Computed values

DFT-r2SCAN predicts that a Nb dopant on a Mo site (site 2 of 2) in W4Mo3N7 (P-6m2, no. 187) (dopant: Nb, 16.7%) has a density of states within about 0.4 eV of the Fermi level of 0.506 states/eV per atom.
DFT-r2SCAN predicts that a neutral O vacancy (next to 3 V) in Al3V3C4O4 (Pm) (28-atom cell) has a density of states within about 0.4 eV of the Fermi level of 0.229 states/eV per atom, a spin polarisation near the Fermi level of 65.98 %, a net spin moment of the cell of 5.236 μB and a largest spin moment on one atom of 1.208 μB.
optB88-vdW gives HfNb5N6 (C2/m, no. 12) a density of states within about 0.4 eV of the Fermi level of 0.374 states/eV per atom.
DFT-PBEsol predicts that a La dopant on a Sr site in SrPd5 (P6/mmm, no. 191) (dopant: La, 16.7%) has a density of states within about 0.4 eV of the Fermi level of 0.819 states/eV per atom.
DFT-PBE gives a neutral Co self-interstitial in Ru3CoAl6 (P3m1, no. 156) (simulation box of 30 atoms) a density of states within about 0.4 eV of the Fermi level of 0.550 states/eV per atom.
r2SCAN+D4 predicts that a Sb dopant on a S site in ordered CuS0.5Te0.5 (P4mm, no. 99) (dopant: Sb, 25%) has a density of states within about 0.4 eV of the Fermi level of 0.492 states/eV per atom.
DFT-PBEsol gives C substituting for F in silver subfluoride (Ag2F) (P-3m1) (25% C) (remark: doubtful) a density of states within about 0.4 eV of the Fermi level of 0.384 states/eV per atom.
vdW-DF gives HfZrS3Te (P3m1, no. 156) (remark: doubtful) a density of states within about 0.4 eV of the Fermi level of 0.158 states/eV per atom.
DFT-PBE predicts that neutral antisite Cu on the Al sublattice in AlCu (R-3m, no. 166) (simulation box of 32 atoms) has a density of states within about 0.4 eV of the Fermi level of 0.354 states/eV per atom.
DFT-PBE predicts that Ti2HfCN2 (I4/mmm, no. 139) has a density of states within about 0.4 eV of the Fermi level of 0.362 states/eV per atom.
PW91 predicts that Cd substituting for In (next to 1 P and 3 Sb) in In2PSb (R3m) (1 in 14) has a density of states within about 0.4 eV of the Fermi level of 0.133 states/eV per atom.
WC predicts that TiMoN2 (P3m1, no. 156) has a density of states within about 0.4 eV of the Fermi level of 0.505 states/eV per atom and a largest spin moment on one atom of 0.000 μB.